Calculated properties

## CdBe6H12 (R-3)
r2SCAN+rVV10 results
electron effective mass for density of states calculations: 2.68 m_e
hole DOS mass: 2.48 m_e
minimum CB to CB+1 separation ΔE_min around the CBM: 0.50 eV
minimum directional electron effective mass: 0.40 m_e
electron effective mass in the heaviest direction: 0.77 m_e
abs(Ec↑ − Ec↓): 0.00 eV

## BeCd3Te4 (Pmn21), interstitial H
r2SCAN+rVV10, against HSE06's band edges results
donor ionisation energy (EC − ED): 1.24 eV
acceptor ionization energy ΔEA from the valence band edge: 0.84 eV
deepest defect transition level, from the nearer of the VBM and CBM: 0.84 eV
formation energy of H_i⁺ at the VBM: 1.15 eV

## Ta3SbO9 (P21/m)
DFT-HSE06 results
calculated direct band gap: 3.79 eV
calculated band gap including spin-orbit coupling: 3.65 eV
theoretical density: 7.44 g cm⁻³
decomposition energy (negative if stable): 38 meV/atom

## Ti3S7 (P-3)
r2SCAN+rVV10 results
theoretical density: 3.13 g cm⁻³
atomization energy per atom: 4.80 eV per atom
DOS at the Fermi level: 0.366 per eV per atom

## scheelite-type potassium tetraoxotechnetate(VII) (I41/a)
r2SCAN+rVV10 results
formation energy from the elements: -1.86 eV per atom
expt.: formation enthalpy -1035.1 kJ/mol (298 K)

## Al7Ga8Ag15LaLiSe32 (P2), compare: mixture
RPBE results
V0 (RPBE): 26.95 Å³ per atom
RPBE formation energy: -0.571 eV per atom

## LiBa2BiSe (P63/mmc)
DFT-r2SCAN results
average volume per atom: 34.8 Å³ per atom

## VCs3Te4 (Pnma)
DFT-PBEsol results
average volume per atom: 43.0 Å³ per atom

## Ru4Ag3SrO12 (C2/m)
DFT-r2SCAN results
net spin moment: 0.05 μ_B/atom

## LiInO2 (lithium indate) (Pnma), interstitial H
a hydrogen-like model (on r2SCAN+rVV10's band mass) results
remark: a hydrogen-like estimate
HSE06 depth of the defect's deepest level from the nearer band edge: 0.03 eV
Hi donor depth below the CBM, calculated with the HSE06 hybrid functional: 0.03 eV

## Al2NbMg(111) surface (P4/mmm)
DFT-PBEsol results
E_vac − EF: 4.40 eV

## Au8PtSc(121) surface (P4/m)
RPBE results
remark: on (121), next to Au and Sc
RPBE energy barrier for O2 dissociation from the molecularly adsorbed state: 0.40 eV
DFT-RPBE energy of side-by-side O2 dissociation products: -3.35 eV